Simulation summary

TaMo2Si6 [C2/m], (100) surface, 5.9 Å film
functional: r²SCAN
electron work function: 4.99 eV

(110) cubic MoW2Nb surface [Fm-3m], 6.7-Å-thick slab
functional: PBEsol
electron work function: 4.76 eV

TiNb [I4/mmm], (110) surface, 8.2 Å film
functional: r2SCAN+SOC
electron work function: 3.45 eV

CdS [P42/mnm], (110) surface, 12.5 Å film
functional: PBEsol
remark: doubtful
electron work function: 4.83 eV
observed: CdS (P63mc): work function = 4.7 eV

Ni2Fe7, (0001) slab, around 7 Å thick, {111} surface in the parent cubic setting, substitutional Mn on the outermost Fe sites
functional: PBEsol+SOC
electron work function: 3.77 eV

(001) orthorhombic CuRhCa3 surface [Pmmn], 12.9-Å-thick slab
functional: optB88-vdW
electron work function: 3.44 eV

(10-11) rhombohedral Sn4AuPd2 surface [R-3m], 7.5-Å-thick slab
functional: vdW-DF-cx
electron work function: 4.36 eV

(110) tetragonal NiMoTiHf surface [P4mm], 11.2-Å-thick slab
functional: PBEsol
electron work function: 4.29 eV

(100) tetragonal FeMoBaP2 surface [I-4m2], 7.7-Å-thick slab
functional: r²SCAN
remark: doubtful
electron work function: 3.57 eV

MoTa3, (001) slab, around 11 Å thick, {332} surface in the parent cubic setting, substitutional Hf on the outermost Ta sites
functional: HSE06
electron work function: 3.50 eV

HfSn2Se6, Sc substituting for Hf in a sheet, 1 in 4
functional: GAM
electron work function: 6.14 eV

Ag7Pt3, (110) slab, ≈9-Å-thick layer, film plane {111} in the underlying cubic frame
functional: PBEsol
electron work function: 4.98 eV